DFT results

cubic VNi₇ (space group No. 225), +3% biaxial strain in the (001) plane / PBEsol+DMFT / maximum dynamically screened moment of a d shell in the paramagnetic state: 0.347 μ_B / largest instantaneous d-electron local moment: 1.942 μ_B / m*/m_band: 1.872
Sn2PbSi5 (space group Cmm2) / PBEsol / average DOS within approximately ±0.2 eV of the Fermi level: 0.093 states/eV per atom
cubic Fe₃Mo (space group No. 223) / PBEsol / average DOS within approximately ±0.2 eV of the Fermi level: 0.606 states/eV per atom / near-E_F spin polarization: -48.85 % / Voigt–Reuss–Hill shear modulus: 95.16 GPa / E_Hill: 251.7 GPa / C11: 461.2 GPa / C12: 123.5 GPa
TaMo2Se6 (space group Cm), -2.4% biaxial strain in the (001) plane / r²SCAN+D3(BJ) / cell volume per atom: 20.1 Å^3/atom
orthorhombic CoNiCu₃ (space group No. 42), Fmm2 order / PET-OMat-S (machine-learned potential) / v_t (polycrystal): 2.697 km/s / Debye temperature from elastic constants: 399.6 K
monoclinic C₂₈H₁₀F₈Te₄ (space group No. 14) / r²SCAN+D3(BJ)+SOC / electron effective mass m*: 3.03 m_0
orthorhombic Cu₄Zn₂SiGeS₈ (space group No. 38) / HSE06 / computed E_gap: 1.95 eV
trigonal NiIr₂Si₂ (space group No. 164) / LDA (VWN) / average DOS within approximately ±0.2 eV of the Fermi level: 0.547 states/eV per atom